First-principles data

Ti12AgIn3 [P4/mmm, No. 123], neutral Ag-on-In antisite defect (Ag_In) (site 2 of 2), 32-atom cell / DFT-PBEsol / D(E) averaged from about 0.4 eV below to about 0.4 eV above EF: 1.355 states/eV per atom
BaCaAg2Zn2 [P-3m1], (11-20) surface, 7.0 Å film / DFT-r2SCAN / workfunction: 3.06 eV
Ca5RhPd4 (110) [P4/mmm, No. 123], 7.4 Å film / MVS / calculated band gap: 0.00 eV
ScZrBi [I4/mmm, No. 139], neutral Bi-site vacancy (V_Bi), 30-atom cell / DFT-r2SCAN / mean outward displacement of first-shell atoms from the defect site: -0.047 Å / max. displacement of host atoms: 0.109 Å
Sr2PtPd3 [R-3m, No. 166], neutral Pd-site vacancy (V_Pd), 24-atom cell / DFT-PBEsol / D(E) averaged from about 0.4 eV below to about 0.4 eV above EF: 0.465 states/eV per atom
Rb2YScSe4 [P2/m, No. 10] / sX-LDA / calculated max. energy gap near EF: 2.223 eV / calculated energy of the lowest unoccupied state relative to the highest occupied state: 2.223 eV
Mn3Si [Fm-3m], Cu substituting for Mn (next to 8 Mn), 1 in 24 / DFT-r2SCAN (remark: doubtful) / unit-cell parameter a: 5.830 Å / relative change in volume per atom: 14.64 %
VSnSe4 [C2/m, No. 12], two-dimensional structure, 1 layer / DFT-r2SCAN (remark: doubtful: it includes the strain energy of another functional's geometry) / formation energy from the elements: -0.58 eV atom⁻¹
Pd13Sn2 [P-1, No. 2] / DFT-HSE06 / calculated band gap: 0.00 eV
Ti2Al [I4/mmm, No. 139], Zn replacing Al (Zn_Al), 1 in 9 / r2SCAN+SOC / ΔE_sub: 0.30 eV
In2PAs [Cm], (010) surface, 10.6 Å film / DFT (LDA) / EA: 4.33 eV
Sc2Co3Ga [R-3m, No. 166] / TASK (remark: doubtful: a missing or small moment may come from starting with too little spin, or none) / D(E) averaged from about 0.4 eV below to about 0.4 eV above EF: 1.172 states/eV per atom
RuFeP4 (110) [P2/m, No. 10], 7.3 Å film / DFT-HSE06 (remark: doubtful: it includes the strain energy of another functional's geometry) / surface energy: 1.87 J/m2
Cd2SnPbPAs3 [P1, No. 1] / BEEF-vdW / Voigt–Reuss–Hill shear modulus: 20.00 GPa / polycrystalline Young's modulus (Hill): 51.96 GPa / highest zone-center phonon frequency of the computed cell: 286.8 cm-1 / energy of mixing ΔE_mix (reference states: Cd2Sn2PAs3 and Cd2Pb2PAs3, both in space group C2): 0.061 meV atom⁻¹ / Poisson's ratio (Voigt–Reuss–Hill average): 0.299 / longitudinal acoustic velocity (polycrystalline average): 3.542 km s⁻¹
Pd4BiAs3 (010) [Imm2, No. 44], 12.0 Å film / DFT-HSE06 / calculated band gap: 0.00 eV
Ba2AuO2Br (11-20) [R-3m, No. 166], 4.3 Å film / DFT-r2SCAN / valence band maximum below the vacuum level: 3.55 eV